First-principles data

| compound | case | method | remark | stable charge with the Fermi level at the VBM of Ge [e] | stable charge with the Fermi level at the CBM of Ge [e] |
|---|---|---|---|---|---|
| interstitial H near the interface of Al2O3 on Ge(001) | 0.7 Å into the amorphous Al2O3 from interface 1, the upper (001) face of Ge against Al2O3, bonded to 1 O at charge +1, bonded to 1 O at charge -1 | r2SCAN | one site in one model; shallow levels aren't counted; includes a wider rearrangement of the stack; the H stays a proton, with its electrons on the stack's own atoms; its depth differs with its charge | 1 | -1 |